DFT results

Compound	Space group	Case	Theory	Remark	Net spin on the atom (in its Voronoi cell) [electrons]	Net s spin on the atom (in its PAW sphere) [electrons]	Net d spin on the atom (in its PAW sphere) [electrons]
HfO2	Pca21	Zr on Hf's site, charge -1, spin 1/2, about C1 symmetry, nucleus: Hf with 7 O at 2.06 to 2.22 Å, 3.51 Å from the atom with the most spin	hybrid DFT (HSE06)	the electron may be partly the host's own	0.014	0.001	0.013